Simulation summary

According to RPBE, tin segregated at the Cu(111)∥N-terminated wz-AlN(000-1) coincidence interface (A = 0.72 nm² per solute, coincidence lattice of 13:9 surface meshes, azimuthal rotation 13.9°, AlN strained by -2.2% and -2.2%) (remark: the same calculation in r2SCAN missed its lab check; an idealized interface, with no sites tried inside the AlN; the fracture surfaces are metastable; the conductor would break within itself first) has a Rice-Wang change in the work of separation per solute atom (negative if embrittling) (solute on the Cu fracture surface) of -0.83 eV.
At the DFT-r2SCAN level, F at the Mo(110)/TaN(0001) coincidence interface with N-terminated WC-type TaN (A = 1.05 nm² per solute, coincidence lattice of 15:14 surface meshes, azimuthal rotation 0.4°, TaN strained by 1.4% and -0.7%) (remark: this method missed its lab check; an idealized interface, with no sites tried inside the TaN; the fracture surfaces are metastable; the host has moments that may be an artifact) shows a Rice-Wang change in the work of separation per solute atom (negative if embrittling) (solute on the TaN fracture surface) of -4.52 eV and a change in the work of separation per area (solute on the TaN fracture surface) of -0.69 J/m².
According to DFT-PBEsol, B at the Σ13 (431) symmetric tilt grain boundary about [-111] in bcc Mo (one solute per 1.01 nm² of boundary area) (remark: only its sign in r2SCAN was checked against measurements) has a Rice-Wang change in the work of separation per solute atom (negative if embrittling) (solute left where the cleavage finds it) of 0.64 eV.
At the DFT-PBEsol level, an interstitial C atom at the coincidence interface formed by the Al3Sc(111) and Ru(0001) surfaces (areal solute density 1/0.87 nm⁻², commensurate 3:13 surface cells, θ = 16.1°, ε(Ru) = 2.7%, 2.7%) (remark: the same calculation in r2SCAN missed its lab check; an idealized interface, with no sites tried inside the Ru; the conductor would break within itself first) shows a Rice-Wang change in the work of separation per solute atom (negative if embrittling) (solute on the Al3Sc fracture surface) of -0.17 eV.
According to DFT-r2SCAN, silicon segregated at the Mo(001)∥TiN(001) coincidence interface (A = 0.79 nm² per solute, coincidence lattice of 8:9 surface meshes, azimuthal rotation 45°, TiN strained by -0.7% and -0.7%) (remark: this method missed its lab check; an idealized interface, with no sites tried inside the TiN) has a Rice-Wang change in the work of separation per solute atom (negative if embrittling) (solute on the Mo fracture surface) of -0.09 eV and a change in the work of separation per area (solute on the Mo fracture surface) of -0.02 J/m².
According to DFT-PBEsol, F at the Σ11 (113)[1-10] symmetric tilt grain boundary in fcc Cu (one solute atom per 0.85 nm²) (remark: only its sign in r2SCAN was checked against measurements) has a Rice-Wang change in the work of separation per solute atom (negative if embrittling) (solute at its most stable site on either fracture surface) of -2.44 eV.
According to DFT-r2SCAN, Mn substituting for Rh at the coincidence interface of RhAl(110) with O-terminated α-quartz SiO2(0001) (one solute atom per 1.25 nm², matched at 10:6 surface cells, rotated by 0°, SiO2 strained by 0.9% and -1.1%) (remark: this method missed its lab check; an idealized interface, with no sites tried inside the SiO2; the partner has distorted; the conductor would break within itself first; the fracture surfaces are metastable; the bare oxygen-rich face may have a lower form) has a Rice-Wang change in the work of separation per solute atom (negative if embrittling) (solute on the RhAl fracture surface) of 0.60 eV and a change in the work of separation per area (solute on the RhAl fracture surface) of 0.08 J/m².
According to DFT-PBEsol, interstitial C at the coincidence interface of C54 TiSi2(001) with Ru(0001) (1 solute atom per 0.79 nm², 1:3 surface cell match, 29.9° rotation, Ru strained by 2% and 1.4%, a < b < c setting) (remark: the same calculation in r2SCAN missed its lab check; an idealized interface, with no sites tried inside the Ru; the conductor would break within itself first) has a Rice-Wang change in the work of separation per solute atom (negative if embrittling) (solute on the TiSi2 fracture surface) of -1.46 eV.
According to DFT-PBEsol, Mo substituting for Ni at the Σ5 (310)[001] symmetric tilt grain boundary in NiAl with the CsCl structure (one solute per 0.78 nm² of boundary area) (remark: not checked against measurements) has a Rice-Wang change in the work of separation per solute atom (negative if embrittling) (solute at its most stable site on either fracture surface) of 0.42 eV.
According to DFT-PBEsol, F interstitial segregant at the (114)[1-10] symmetrical tilt grain boundary in C11b-type MoSi2 (one solute per 0.81 nm² of boundary area) (remark: not checked against measurements; the fracture surfaces are metastable) has a Rice-Wang change in the work of separation per solute atom (negative if embrittling) (solute at its most stable site on either fracture surface) of -3.60 eV.
At the DFT-PBEsol level, S at the coincidence interface of Cu(111) with bcc Ta(110) (one solute atom per 0.78 nm², matched at 14:10 surface cells, rotated by 10.2°, Ta strained by 3.1% and -2.7%) (remark: the same calculation in r2SCAN missed its lab check; an idealized interface, with no sites tried inside the Ta; the conductor would break within itself first) shows a Rice-Wang change in the work of separation per solute atom (negative if embrittling) (solute on the Ta fracture surface) of -2.59 eV.
According to RPBE, Al at the coincidence boundary between Cu (111) and 3C-SiC (-1-1-1) terminated by C (A = 0.72 nm² per solute, coincidence lattice of 13:9 surface meshes, azimuthal rotation 13.9°, SiC strained by -1.4% and -1.4%) (remark: the same calculation in r2SCAN missed its lab check; an idealized interface, with no sites tried inside the SiC; includes a transfer of charge that parted faces wouldn't have) has a Rice-Wang change in the work of separation per solute atom (negative if embrittling) (solute on the SiC fracture surface) of -1.25 eV.
At the RPBE level, Co at the Cu(111)/Ru(0001) coincidence interface (areal solute density 1/0.72 nm⁻², commensurate 13:12 surface cells, θ = 16.1°, ε(Ru) = -2.7%, -2.7%) (remark: the same calculation in r2SCAN missed its lab check; an idealized interface, with no sites tried inside the Ru; the conductor would break within itself first) shows a Rice-Wang change in the work of separation per solute atom (negative if embrittling) (solute on the Cu fracture surface) of 0.25 eV.
According to RPBE, silicon at the Σ7 (0001) twist grain boundary in hexagonal close-packed ruthenium (one solute per 1.33 nm² of boundary area) (remark: only its sign in r2SCAN was checked against measurements) has a Rice-Wang change in the work of separation per solute atom (negative if embrittling) (solute at its most stable site on either fracture surface) of -0.47 eV.
At the RPBE level, substitutional W on the Al site at the Σ3 (112)[1-10] symmetric tilt grain boundary of CsCl-type IrAl (one solute per 0.88 nm² of boundary area) (remark: not checked against measurements) shows a Rice-Wang change in the work of separation per solute atom (negative if embrittling) (solute left where the cleavage finds it) of 0.29 eV.
At the DFT-PBEsol level, Si substituting for Ru at the Σ5 (310)[001] symmetric tilt grain boundary in RuAl with the CsCl structure (one solute per 0.84 nm² of boundary area) (remark: not checked against measurements) shows a Rice-Wang change in the work of separation per solute atom (negative if embrittling) (solute at its most stable site on either fracture surface) of -1.37 eV.
At the DFT-r2SCAN level, Al3Sc(111)/SiO2(0001) coincidence interface (α-quartz, O-terminated), S on Al site (A = 0.87 nm² per solute, coincidence lattice of 3:4 surface meshes, azimuthal rotation 30°, SiO2 strained by 1.7% and 1.7%) (remark: this method missed its lab check; an idealized interface, with no sites tried inside the SiO2; the partner has distorted; a lower structure may exist; the conductor would break within itself first; the fracture surfaces are metastable; the bare oxygen-rich face may have a lower form) shows a Rice-Wang change in the work of separation per solute atom (negative if embrittling) (solute on the Al3Sc fracture surface) of -0.19 eV and a change in the work of separation per area (solute on the Al3Sc fracture surface) of -0.04 J/m².
At the RPBE level, Co at the coincidence interface of Cu(001) with TiN(001) (one solute atom per 0.83 nm², matched at 13:9 surface cells, rotated by 33.7°, TiN strained by 1.5% and 1.5%) (remark: the same calculation in r2SCAN missed its lab check; an idealized interface, with no sites tried inside the TiN) shows a Rice-Wang change in the work of separation per solute atom (negative if embrittling) (solute on the TiN fracture surface) of 2.37 eV.
According to DFT-PBEsol, Co impurity at the Sigma 11 (113) symmetric tilt boundary about [1-10] in fcc Rh (one solute per 0.84 nm² of boundary area) (remark: only its sign in r2SCAN was checked against measurements) has a Rice-Wang change in the work of separation per solute atom (negative if embrittling) (solute left where the cleavage finds it) of -0.03 eV.
According to DFT-r2SCAN, P substituting for Al at the coincidence interface of Al-terminated θ-CuAl2(001) with TiN(001) (A = 0.72 nm² per solute, coincidence lattice of 1:4 surface meshes, azimuthal rotation 0°, TiN strained by 0.3% and 0.3%) (remark: this method missed its lab check; an idealized interface, with no sites tried inside the TiN) has a Rice-Wang change in the work of separation per solute atom (negative if embrittling) (solute on the CuAl2 fracture surface) of -0.16 eV and a change in the work of separation per area (solute on the CuAl2 fracture surface) of -0.04 J/m².
At the DFT-r2SCAN level, Cl substituting for Ti at the coincidence interface of C54 TiSi2(001) with bcc Ta(110) (1 solute atom per 1.18 nm², 6:15 surface cell match, 10.7° rotation, Ta strained by 1.6% and 0.2%, a < b < c setting) (remark: this method missed its lab check; an idealized interface, with no sites tried inside the Ta; the conductor would break within itself first) shows a Rice-Wang change in the work of separation per solute atom (negative if embrittling) (solute on the TiSi2 fracture surface) of -2.53 eV and a change in the work of separation per area (solute on the TiSi2 fracture surface) of -0.34 J/m².
According to DFT-r2SCAN, interfacial S in the Ru(0001)/Ti-TiN(111) coincidence interface (Ti-terminated TiN) (A = 1.01 nm² per solute, coincidence lattice of 16:13 surface meshes, azimuthal rotation 13.9°, TiN strained by 0.3% and 0.3%) (remark: this method missed its lab check; an idealized interface, with no sites tried inside the TiN; the conductor would break within itself first) has a Rice-Wang change in the work of separation per solute atom (negative if embrittling) (solute on the TiN fracture surface) of -3.84 eV and a change in the work of separation per area (solute on the TiN fracture surface) of -0.61 J/m².
At the DFT-PBEsol level, interfacial Ti in the Ru(0001)/bcc-Ta(110) coincidence-lattice supercell (areal solute density 1/0.76 nm⁻², commensurate 6:5 surface cells, θ = 19.5°, ε(Ta) = 0.2%, -1.8%) (remark: the same calculation in r2SCAN missed its lab check; an idealized interface, with no sites tried inside the Ta; the conductor would break within itself first) shows a Rice-Wang change in the work of separation per solute atom (negative if embrittling) (solute on the Ta fracture surface) of 1.85 eV.
At the RPBE level, O at the Ir(111)/TaN(0001) coincidence interface with N-terminated WC-type TaN (A = 1.02 nm² per solute, coincidence lattice of 16:13 surface meshes, azimuthal rotation 13.9°, TaN strained by 2.7% and 2.7%) (remark: the same calculation in r2SCAN missed its lab check; an idealized interface, with no sites tried inside the TaN; the fracture surfaces are metastable) shows a Rice-Wang change in the work of separation per solute atom (negative if embrittling) (solute on the Ir fracture surface) of -1.99 eV.